Computed values

MgBeSn2P4 in I-4, #82, V_Mg, in the growth regime where the defect forms most readily / r2SCAN with HSE06 band edges (remark: further charges may be stable) / defect formation energy at mid-gap 2.29 eV
Sr2Ni(PO4)2 in P21/c, (100) surface, ending in SrO over O, from the bulk band edges / r2SCAN+U / CBM depth below vacuum 1.70 eV
Nb4MoSb4 in I4/m, (100) surface, ending in Sb over Nb / r2SCAN / work function φ 4.91 eV
Bi8Se3 in R-3m, #166, (0001) surface plane, outermost layer Bi, subsurface Bi, Bi, Bi and Bi / r2SCAN+rVV10 / work function φ 4.03 eV
AgP15 in P-1, #2 / r2SCAN+rVV10 / exfoliation energy 24.9 meV Å⁻² / exfoliation energy per atom 47 meV atom⁻¹ / monolayer ionization potential 5.39 eV / depth of the monolayer conduction band minimum below the vacuum level 4.05 eV
Nb5V3S20 in Cm, #8 / HSE06 / calculated bandgap in the monolayer limit 0.61 eV
Cs3SbO3 in P2_13, #198, (100) surface plane, outermost layer 2 Cs, subsurface O / r2SCAN+rVV10 / surface relaxation Δz of the outer Cs atoms (relative to the slab center, outward positive) -0.01 Å
orthorhombic perovskite strontium zirconate in Pnma, #62, (100) surface plane, outermost layer 2 O, subsurface SrO, from the bulk band edges / HSE06 / valence band maximum below the vacuum level 7.22 eV
YIr3Ga2 in P6/mmm, #191, (10-10) surface plane, outermost layer YIr, subsurface Ga and, on the other side, outermost layer Ga, subsurface 2 Ir / r2SCAN / average surface energy 1.90 J/m^2 / average tensile surface stress (τ11 + τ22)/2 0.8 N/m
rhombohedral lanthanum aluminate in R-3c, #167, La_Al / r2SCAN with HSE06 band edges / unpaired electron number in the q = +2 state 0.00 / unpaired electron number in the q = +1 state 1 / unpaired electron number in the q = 0 state 0.00
BaMoO3(SeO3) in P21/c, (010) surface, ending in half a plane of O over O, Mo, half a plane of O and Se, from the bulk band edges / HSE06 / CBM depth below vacuum 4.23 eV
(CuxAu1−x)2O (x = 0.875) in Pn-3m, #224, statistically disordered mixed crystal / HSE06 / calculated E_gap with SO coupling 1.74 eV / calculated band-gap bowing 0.63 eV / band gap bowing with SOC 0.54 eV
Sr6SnO8 in Fm-3m, #225, (100) surface plane, outermost layer Sr2SnO4, subsurface O, from the bulk band edges / r2SCAN / valence band maximum below the vacuum level 4.53 eV
HgCd7Te8 in F-43m, #216, (110) surface plane, outermost layer HgCd3Te4, subsurface Cd4Te4, from the bulk band edges / HSE06 / CBM depth below vacuum 4.42 eV
CdZn3Te4 in P-43m, #215, Li_Zn / r2SCAN+rVV10 with HSE06 band edges / (0/1-) defect level above the top of the valence band 0.08 eV / (0/1-) defect level below the bottom of the conduction band 1.96 eV
MgV2O5 in Cmcm, Mg and V on each other's sites, charge: 0 / r2SCAN+U / formation energy of a close antisite pair 0.80 eV
LaInGeS4 in P2_1, #4, Sb_Ge / r2SCAN+rVV10 with HSE06 band edges / (1+/0) defect level above the top of the valence band 0.61 eV / (1+/0) defect level below the bottom of the conduction band 1.56 eV / (0/1-) defect level above the top of the valence band 0.76 eV / (0/1-) defect level below the bottom of the conduction band 1.41 eV
W5Si3 (pentatungsten trisilicide) in I4/mcm, #140, dilute-limit Ga incorporation / r2SCAN (remark: it replaces Si; with a chemical potential of -0.47 eV for the replaced atom) / solution enthalpy referenced to the pure solute element 0.15 eV
Zn2Sn2AsP3 in C2, Al on Sn's site, in the growth that favours it most / r2SCAN with HSE06 band edges / defect formation energy at mid-gap 0.06 eV
NiRe2O8 (nickel perrhenate) in C2/m, #12, (110) surface plane, outermost layer a half-occupied layer of O, subsurface a half-occupied layer of O and Re / r2SCAN+U+rVV10 / magnetization integrated within the sphere around each topmost Ni atom 1.69 Bohr magnetons
α-quartz germanium dioxide, migration of the zinc interstitial, charge state +2 / HSE06 (remark: this method missed its lab check) / barrier height for migration in the [0 0 1] direction 0.21 eV
Ni3Pb2S2 in R-3m, #166, (10-11) surface plane, outermost layer a half-occupied layer of NiPb, subsurface S / r2SCAN / isotropic surface stress f (tensile positive) 0.0 N/m
CrCoSi in Pnma, #62, (101) surface plane, outermost layer CrSi, subsurface Cr / r2SCAN / surface energy per unit area 2.32 J/m^2
Ca3Mn2O6 in I4/mmm, #139, (101) surface plane, outermost layer MnO, subsurface O / r2SCAN+U / magnetization integrated within the sphere around each topmost Mn atom 3.10 Bohr magnetons
YAl7N8 in Cm, (021) surface, ending in Al4N3 over N, from the bulk band edges / r2SCAN / valence band maximum below the vacuum level 5.87 eV
LaB3O6 in C2/c, interstitial La / r2SCAN with HSE06 band edges / (3+/2+) defect level above the top of the valence band 4.22 eV / (3+/2+) defect level below the bottom of the conduction band 3.17 eV / (0/1-) defect level above the top of the valence band 5.95 eV / (0/1-) defect level below the bottom of the conduction band 1.44 eV
Fe(SeO3)F in P2_1/c, #14, (100) surface plane, outermost layer O, subsurface Se, from the bulk band edges / HSE06 / valence band maximum below the vacuum level 9.10 eV
β-gallium oxide, (Sn_Ga + Ge_Ga) complex / HSE06 / association energy (> 0 is attractive) for Fermi level at the host's own trapped hole's level -0.37 eV / association energy (> 0 is attractive) for EF = Ev + Eg/2 -0.36 eV / association energy (> 0 is attractive) for n-type limit, EF = Ec -0.37 eV / association energy (> 0 is attractive) for neutral pair from neutral constituents -0.37 eV
SrLaMgTaO6 in Pc, #7, V_Mg / r2SCAN with HSE06 band edges / unpaired electron number in the q = +4 state 0.00 / unpaired electron number in the q = +3 state 1 / unpaired electron number in the q = +2 state 0.00 / unpaired electron number in the q = -1 state 1 / unpaired electron number in the q = -2 state 0.00
chalcopyrite magnesium silicon phosphide, migration of the magnesium vacancy, ion charge: 2, path: the easiest / r2SCAN on a learned potential's paths / Em 0.46 eV
Ag2PdF4 in I4/mmm, #139, (301) surface plane, outermost layer AgF2, subsurface Pd / r2SCAN / surface energy per unit area 0.35 J/m^2
InAlO3 in P6_3/mmc, #194, (10-11) surface plane, outermost layer a half-occupied layer of In, subsurface 2 O, from the bulk band edges / HSE06 / valence band maximum below the vacuum level 6.47 eV